First-principles data

crystal & symmetry & method & remark & result \\
\hline
Ca$_{2}$PdRh & #225 & r2SCAN & - & volume per atom 20.4 Å3/atom \\
Ca$_{3}$Ir$_{6}$Lu$_{2}$Y & #65 & PET-OMat-S (machine-learned potential) & - & Hill-averaged shear modulus G$_{H}$ 43.54 GPa; Hill-averaged Young's modulus 114.2 GPa; Hill-averaged Poisson ratio 0.311; polycrystalline longitudinal elastic wave velocity v$_{l}$ 3.628 km/s; isotropic aggregate V$_{S}$ 1.899 km/s; Debye characteristic temperature from elastic data 234.5 K \\
CaGe$_{2}$MgPt & #119 & WC & doubtful: it includes the strain energy of another functional's geometry & formation energy -0.68 eV per atom \\
BaO$_{4}$W & #141 & PBEsol & - & Hill-averaged shear modulus G$_{H}$ 15.33 GPa; Hill-averaged Young's modulus 42.24 GPa; relative energy vs. the I41/a polymorph 31.95 meV/atom; Hill-averaged Poisson ratio 0.378; polycrystalline longitudinal elastic wave velocity v$_{l}$ 3.728 km/s \\
CrHfTi$_{2}$ & #71 & AM05 & - & calculated band gap 0.00 eV \\
CPb$_{2}$SiSn$_{4}$ & #82 & r2SCAN & - & volume per atom 28.5 Å3/atom \\
Hf$_{2}$S$_{5}$SeZr & #8 & r2SCAN+D3(BJ)-ATM & - & harmonic mean of the directional hole effective masses 0.786 m_0 \\
HgPb$_{2}$Te$_{6}$Zn$_{3}$ & #156 & MS0 & - & harmonic mean of the directional hole effective masses 0.213 m_0 \\
AgGaHg$_{2}$SSe$_{3}$ & #8 & r2SCAN & - & formation energy -0.40 eV per atom \\
GeS$_{2}$Y$_{3}$ & #164 & PBEsol & - & volume per atom 21.8 Å3/atom \\
TiSiSb & P4/nmm & mBEEF & - & formation energy -0.47 eV per atom \\
C$_{3}$W$_{2}$ & #194 & r2SCAN+D3(BJ) & - & formation energy 0.51 eV per atom \\